1. Fe6ZnP4 in Amm2, No. 38: DFT-r2SCAN magnetisation 0.53 T, spin polarisation at Fermi level -29 %
2. KBaMnO4 in Pnma, No. 62: r2SCAN+U magnetisation 0.20 T
3. Na5V3Cl12 in P-62m: r2SCAN+U magnetisation 0.21 T, spin polarisation at Fermi level 100 %
4. Li3VF6 in C2/c: r2SCAN+U magnetisation 0.23 T
5. NaEu(C2O4)(SO3)·3H2O in P-1, No. 2: r2SCAN+rVV10 magnetisation 0.32 T
6. Cs2Cu3NiF10 in P-1, No. 2: r2SCAN+U magnetisation 0.047 T
7. BaCrNiAs2 in I-4m2, No. 119: DFT-r2SCAN magnetisation 0.22 T, spin polarisation at Fermi level 100 %
8. half-Heusler MnPtSn in F-43m: DFT-r2SCAN magnetisation 0.77 T, spin polarisation at Fermi level -26 %; vs measured: saturation moment per atom 1.14 μB (C1b)
9. V5Mn4Rh in P4/mmm, No. 123: DFT-r2SCAN magnetisation 0.033 T, spin polarisation at Fermi level -2 %
10. GdUTe6 in Amm2, No. 38: r2SCAN+rVV10 magnetisation 0.13 T, spin polarisation at Fermi level 39 %
11. Sc4AuC2As in P-6m2, No. 187: DFT-r2SCAN magnetisation 0.025 T, spin polarisation at Fermi level 51 %
12. Ni2PdNpO8 in Cmmm, No. 65: r2SCAN+U magnetisation 0.44 T, spin polarisation at Fermi level 98 %
13. RbPb2NpCl8 in P2/m: r2SCAN+U magnetisation 0.11 T
14. Sr3Mn2RhO9 in P-3m1, No. 164: r2SCAN+U magnetisation 0.54 T, spin polarisation at Fermi level -45 %
15. ScZrCuZn in F-43m, No. 216: DFT-r2SCAN magnetisation 0.18 T, spin polarisation at Fermi level 5 %
16. Fe8Co2Ge in C2/m, No. 12: DFT-r2SCAN magnetisation 2.24 T, spin polarisation at Fermi level -34 %